With r2SCAN, we obtain for monoclinic Rh2BeSi [P21, no. 4] an average volume per atom of 12.0 Å³/atom.

Calculations on monoclinic BaAsS3 [P21/c, no. 14] with r2SCAN+rVV10 yield an average volume per atom of 25.5 Å³/atom.

Calculations on orthorhombic La4NiN [Cmcm, no. 63] with r2SCAN yield an average volume per atom of 26.4 Å³/atom.

With r2SCAN, we obtain for orthorhombic ScMg2 [Cmcm, no. 63] an average volume per atom of 23.4 Å³/atom.